{"formula": "V2CrFe9", "sg": "P4/mmm", "xc": "r2SCAN", "remark": "doubtful", "V/N [A^3/atom]": 12}
{"formula": "BaSrTl4Se4", "sg": "P2/m", "xc": "N12", "orientationally averaged effective hole mass (harmonic average) [m_e]": 0.364}